Computed values

- CuClF10 in P21/c: r²SCAN+rVV10 shifted to the HSE06 gap direct contribution to the absorption coefficient at 589 nm 24 per μm
- Sc5Ni2Ir in No. 140: DFT-r2SCAN Ir quadrupolar coupling magnitude 304 MHz, max. NQR freq. (Ir) 152 MHz